formula & symmetry & functional & result \\
\hline
Rh$_5$Mg$_3$Si$_6$ & Pmmn, no. 59 & r²SCAN & bare Drude plasma energy 3.71 eV; unscreened plasma energy (minimum over polarisation directions) 1.36 eV; position of the lowest plasmon resonance 19.60 eV; plasmonic quality factor −ε$_1$/ε$_2$ at 633 nm 0.20; percentage of solar radiation absorbed by an opaque slab 42 %; visible transmittance T$_{vis}$ at a film thickness of 10 nm 31 % \\
Al$_2$Ca$_3$Si$_2$ & Immm, no. 71 & r²SCAN & bare Drude plasma energy 2.62 eV; unscreened plasma energy (minimum over polarisation directions) 0.96 eV; position of the lowest plasmon resonance 0.74 eV; onset of interband transitions 0.69 eV; above-plasmon transparency window width 0.00 eV; percentage of solar radiation absorbed by an opaque slab 58 % \\
NiBaGe & C2/m, no. 12 & r²SCAN & bare Drude plasma energy 2.63 eV; unscreened plasma energy (minimum over polarisation directions) 1.89 eV; position of the lowest plasmon resonance 10.61 eV; percentage of solar radiation absorbed by an opaque slab 54 %; visible transmittance T$_{vis}$ at a film thickness of 10 nm 45 %; width of the hyperbolic frequency range 0.01 eV \\
Al$_2$IrMn & I4/mmm, no. 139 & r²SCAN & bare Drude plasma energy 3.94 eV; unscreened plasma energy (minimum over polarisation directions) 3.59 eV; position of the lowest plasmon resonance 20.19 eV; percentage of solar radiation absorbed by an opaque slab 47 %; visible transmittance T$_{vis}$ at a film thickness of 10 nm 20 %; width of the hyperbolic frequency range 0.00 eV \\
Cu$_6$Sc$_5$Y & Immm, no. 71 & r²SCAN & bare Drude plasma energy 4.55 eV; unscreened plasma energy (minimum over polarisation directions) 4.46 eV; position of the lowest plasmon resonance 12.82 eV; plasmonic quality factor −ε$_1$/ε$_2$ at 633 nm 0.30; percentage of solar radiation absorbed by an opaque slab 39 %; visible transmittance T$_{vis}$ at a film thickness of 10 nm 49 % \\
Cu5P & Cmmm & r²SCAN & bare Drude plasma energy 6.62 eV; unscreened plasma energy (minimum over polarisation directions) 6.23 eV; position of the lowest plasmon resonance 17.33 eV; plasmonic quality factor −ε$_1$/ε$_2$ at 633 nm 0.44; percentage of solar radiation absorbed by an opaque slab 33 %; visible transmittance T$_{vis}$ at a film thickness of 10 nm 34 % \\
Zn$_2$Sr$_3$Ba$_2$ & Cmmm, no. 65 & r²SCAN & bare Drude plasma energy 2.90 eV; unscreened plasma energy (minimum over polarisation directions) 2.15 eV; position of the lowest plasmon resonance 8.17 eV; plasmonic quality factor −ε$_1$/ε$_2$ at 633 nm 0.87; percentage of solar radiation absorbed by an opaque slab 39 %; visible transmittance T$_{vis}$ at a film thickness of 10 nm 51 % \\
SrPdPtSn & R3m & r²SCAN & bare Drude plasma energy 5.88 eV; unscreened plasma energy (minimum over polarisation directions) 2.65 eV; position of the lowest plasmon resonance 10.52 eV; plasmonic quality factor −ε$_1$/ε$_2$ at 633 nm 0.67; percentage of solar radiation absorbed by an opaque slab 38 %; visible transmittance T$_{vis}$ at a film thickness of 10 nm 53 % \\
Ni4Ag2Si7 & C2/m & r²SCAN & bare Drude plasma energy 4.02 eV; unscreened plasma energy (minimum over polarisation directions) 2.52 eV; position of the lowest plasmon resonance 18.34 eV; percentage of solar radiation absorbed by an opaque slab 44 %; visible transmittance T$_{vis}$ at a film thickness of 10 nm 22 %; width of the hyperbolic frequency range 0.23 eV \\
CeMg2P2 & P-3m1 & r²SCAN & bare Drude plasma energy 2.51 eV; position of the lowest plasmon resonance 14.86 eV; percentage of solar radiation absorbed by an opaque slab 65 %; visible transmittance T$_{vis}$ at a film thickness of 10 nm 73 %; average imaginary part of the interband relative permittivity (800–2500 nm) 11 \\
Au$_3$SrGe & I4mm, no. 107 & r²SCAN & bare Drude plasma energy 4.52 eV; position of the lowest plasmon resonance 10.42 eV; plasmonic quality factor −ε$_1$/ε$_2$ at 633 nm 0.46; percentage of solar radiation absorbed by an opaque slab 39 %; visible transmittance T$_{vis}$ at a film thickness of 10 nm 25 %; width of the hyperbolic frequency range 0.00 eV \\
HfTaIr2 & P4/mmm & r²SCAN & bare Drude plasma energy 6.20 eV; unscreened plasma energy (minimum over polarisation directions) 5.63 eV; position of the lowest plasmon resonance 14.62 eV; percentage of solar radiation absorbed by an opaque slab 42 %; visible transmittance T$_{vis}$ at a film thickness of 10 nm 22 %; width of the hyperbolic frequency range 0.00 eV \\
Al$_2$NiMn & P4/mmm, no. 123 & r²SCAN & bare Drude plasma energy 5.53 eV; unscreened plasma energy (minimum over polarisation directions) 5.12 eV; position of the lowest plasmon resonance 18.40 eV; plasmonic quality factor −ε$_1$/ε$_2$ at 633 nm 0.10; percentage of solar radiation absorbed by an opaque slab 42 %; visible transmittance T$_{vis}$ at a film thickness of 10 nm 34 % \\
In$_5$PdIr$_4$ & P4/mmm, no. 123 & r²SCAN & bare Drude plasma energy 5.74 eV; unscreened plasma energy (minimum over polarisation directions) 5.38 eV; position of the lowest plasmon resonance 14.67 eV; percentage of solar radiation absorbed by an opaque slab 43 %; visible transmittance T$_{vis}$ at a film thickness of 10 nm 34 %; width of the hyperbolic frequency range 0.00 eV \\
NbBiSe & C2/m, no. 12 & r²SCAN & bare Drude plasma energy 3.46 eV; unscreened plasma energy (minimum over polarisation directions) 1.96 eV; position of the lowest plasmon resonance 18.69 eV; percentage of solar radiation absorbed by an opaque slab 51 %; visible transmittance T$_{vis}$ at a film thickness of 10 nm 24 %; width of the hyperbolic frequency range 0.11 eV \\
manganese ditelluride & R-3m, no. 166 & r2SCAN+rVV10 & bare Drude plasma energy 3.86 eV; unscreened plasma energy (minimum over polarisation directions) 3.37 eV; position of the lowest plasmon resonance 17.33 eV; percentage of solar radiation absorbed by an opaque slab 51 %; visible transmittance T$_{vis}$ at a film thickness of 10 nm 33 %; width of the hyperbolic frequency range 0.00 eV \\
Ga$_2$Sr$_2$Si & C2/m, no. 12 & r²SCAN & bare Drude plasma energy 2.74 eV; unscreened plasma energy (minimum over polarisation directions) 1.50 eV; position of the lowest plasmon resonance 12.12 eV; percentage of solar radiation absorbed by an opaque slab 53 %; visible transmittance T$_{vis}$ at a film thickness of 10 nm 28 %; width of the hyperbolic frequency range 0.05 eV \\
Bi$_2$Sn$_2$Hg & C2/m, no. 12 & r2SCAN+rVV10 & bare Drude plasma energy 7.63 eV; unscreened plasma energy (minimum over polarisation directions) 7.12 eV; position of the lowest plasmon resonance 12.97 eV; plasmonic quality factor −ε$_1$/ε$_2$ at 633 nm 1.5; percentage of solar radiation absorbed by an opaque slab 18 %; visible transmittance T$_{vis}$ at a film thickness of 10 nm 16 % \\
Zn$_8$Au$_2$Zr & Immm, no. 71 & r²SCAN & bare Drude plasma energy 4.03 eV; unscreened plasma energy (minimum over polarisation directions) 3.01 eV; position of the lowest plasmon resonance 12.45 eV; plasmonic quality factor −ε$_1$/ε$_2$ at 633 nm 0.08; percentage of solar radiation absorbed by an opaque slab 36 %; visible transmittance T$_{vis}$ at a film thickness of 10 nm 15 % \\
Mn2NbAl & Fm-3m & r²SCAN & bare Drude plasma energy 4.27 eV; position of the lowest plasmon resonance 16.87 eV; percentage of solar radiation absorbed by an opaque slab 45 %; visible transmittance T$_{vis}$ at a film thickness of 10 nm 25 %; average imaginary part of the interband relative permittivity (800–2500 nm) 29 \\
In$_2$Au$_3$Sr$_2$ & Cmcm, no. 63 & r²SCAN & bare Drude plasma energy 3.54 eV; unscreened plasma energy (minimum over polarisation directions) 3.13 eV; position of the lowest plasmon resonance 10.14 eV; plasmonic quality factor −ε$_1$/ε$_2$ at 633 nm 0.39; percentage of solar radiation absorbed by an opaque slab 39 %; visible transmittance T$_{vis}$ at a film thickness of 10 nm 33 % \\
Ag2Ta2O7 & Fd-3m & r²SCAN & bare Drude plasma energy 1.48 eV; percentage of solar radiation absorbed by an opaque slab 77 %; visible transmittance T$_{vis}$ at a film thickness of 10 nm 86 %; average imaginary part of the interband relative permittivity (800–2500 nm) 7.0 \\
Ga$_3$ScLa & Cmcm, no. 63 & r²SCAN & bare Drude plasma energy 2.74 eV; unscreened plasma energy (minimum over polarisation directions) 1.75 eV; position of the lowest plasmon resonance 13.43 eV; percentage of solar radiation absorbed by an opaque slab 49 %; visible transmittance T$_{vis}$ at a film thickness of 10 nm 29 %; width of the hyperbolic frequency range 0.04 eV \\
Co3FeS4 & P-43m & r²SCAN & bare Drude plasma energy 1.93 eV; position of the lowest plasmon resonance 20.36 eV; percentage of solar radiation absorbed by an opaque slab 66 %; visible transmittance T$_{vis}$ at a film thickness of 10 nm 43 %; average imaginary part of the interband relative permittivity (800–2500 nm) 6.6 \\
GaRh$_3$La$_2$Si$_4$ & P-4m2, no. 115 & r²SCAN & bare Drude plasma energy 4.19 eV; unscreened plasma energy (minimum over polarisation directions) 2.48 eV; position of the lowest plasmon resonance 15.68 eV; plasmonic quality factor −ε$_1$/ε$_2$ at 633 nm 0.08; percentage of solar radiation absorbed by an opaque slab 43 %; visible transmittance T$_{vis}$ at a film thickness of 10 nm 33 % \\
Pt$_5$Ca$_6$ & Immm, no. 71 & r²SCAN & bare Drude plasma energy 3.33 eV; unscreened plasma energy (minimum over polarisation directions) 3.24 eV; position of the lowest plasmon resonance 10.46 eV; plasmonic quality factor −ε$_1$/ε$_2$ at 633 nm 0.72; percentage of solar radiation absorbed by an opaque slab 37 %; visible transmittance T$_{vis}$ at a film thickness of 10 nm 34 % \\
Mo$_3$WVTi & P2$_1$/m, no. 11 & r²SCAN & bare Drude plasma energy 5.48 eV; unscreened plasma energy (minimum over polarisation directions) 4.73 eV; position of the lowest plasmon resonance 11.30 eV; plasmonic quality factor −ε$_1$/ε$_2$ at 633 nm 0.08; percentage of solar radiation absorbed by an opaque slab 34 %; visible transmittance T$_{vis}$ at a film thickness of 10 nm 16 % \\
PdRuY$_2$C & P4/mmm, no. 123 & r²SCAN & bare Drude plasma energy 5.11 eV; unscreened plasma energy (minimum over polarisation directions) 4.13 eV; position of the lowest plasmon resonance 7.97 eV; plasmonic quality factor −ε$_1$/ε$_2$ at 633 nm 0.26; percentage of solar radiation absorbed by an opaque slab 43 %; visible transmittance T$_{vis}$ at a film thickness of 10 nm 42 % \\
Pt$_2$Y$_2$Si$_3$ & Cmcm, no. 63 & r²SCAN & bare Drude plasma energy 2.63 eV; unscreened plasma energy (minimum over polarisation directions) 1.97 eV; position of the lowest plasmon resonance 17.29 eV; percentage of solar radiation absorbed by an opaque slab 50 %; visible transmittance T$_{vis}$ at a film thickness of 10 nm 25 %; width of the hyperbolic frequency range 0.00 eV \\
AgTe$_2$ & Pa-3, no. 205 & r2SCAN+rVV10 & bare Drude plasma energy 3.49 eV; position of the lowest plasmon resonance 15.77 eV; percentage of solar radiation absorbed by an opaque slab 56 %; visible transmittance T$_{vis}$ at a film thickness of 10 nm 34 %; average imaginary part of the interband relative permittivity (800–2500 nm) 14 \\
Zn$_3$Pt$_2$NiHf$_3$ & P-62m, no. 189 & r²SCAN & bare Drude plasma energy 3.82 eV; unscreened plasma energy (minimum over polarisation directions) 2.99 eV; position of the lowest plasmon resonance 14.56 eV; percentage of solar radiation absorbed by an opaque slab 41 %; visible transmittance T$_{vis}$ at a film thickness of 10 nm 19 %; width of the hyperbolic frequency range 0.00 eV \\
Ag$_4$Y$_3$Si$_4$ & Immm, no. 71 & r²SCAN & bare Drude plasma energy 2.95 eV; unscreened plasma energy (minimum over polarisation directions) 2.08 eV; position of the lowest plasmon resonance 14.46 eV; percentage of solar radiation absorbed by an opaque slab 51 %; visible transmittance T$_{vis}$ at a film thickness of 10 nm 24 %; width of the hyperbolic frequency range 0.00 eV \\